Simulation summary

- Ba-Ag-Bi compound BaAgBi [P63/mmc], (0001)-oriented surface, terminated by a half layer of Ba over AgBi: r2SCAN+rVV10 surface energy σ 0.83 J/m2
- Zn3(AsO4)2 (trizinc diarsenate) [P21/c], N substitutional on O, 4e site (0.18, 0.63, 0.75): HSE06 (1+/0) donor level above the valence band 0.75 eV, (1+/0) donor level below the conduction band 3.63 eV, (0/1-) acceptor level above the valence band 2.47 eV, (0/1-) acceptor level below the conduction band 1.91 eV